reduced-density amorphous InGaZnO4 (ρ = 5.24 g cm⁻³), Ga atom (bonded to 4 O; 2.79 Å from the defect) at an O vacancy holding one H (charge -1; as H on metal; the missing O was bonded to 2 In and 1 Zn; nearest metals In at 1.6 Å, In at 1.8 Å, Zn at 2.2 Å, Zn at 2.6 Å and In at 3.4 Å) by HSE06 on r2SCAN geometries (remark: such values missed their lab check; a learned potential made the glass; metals trap two of the electrons, and in HSE06 such forms are almost never as stable as charge +1) -> quadrupole coupling C_Q of ⁷¹Ga 21.1 MHz
Ga2O3 (amorphous), Ga atom (bonded to 4 O; 2.78 Å from the defect) at interstitial H (charge +1; as a hydroxyl; nearest metals Ga at 2.4 Å, Ga at 2.5 Å, Ga at 2.8 Å, Ga at 3.3 Å and Ga at 3.3 Å) by LAK on r2SCAN geometries (remark: such values missed their lab check; a learned potential made the glass; includes a lasting rearrangement of the glass) -> quadrupole coupling C_Q of ⁷¹Ga 14.1 MHz